compound	space group	case	functional	mean outward relaxation of the nearest neighbours around the defect [Å]	maximum host-atom displacement [Å]
Hf2CoNiSi2 (hafnium cobalt nickel silicide)	No. 160	neutral Co vacancy (VCo), 24 atoms per supercell	DFT-r2SCAN	-0.037	0.221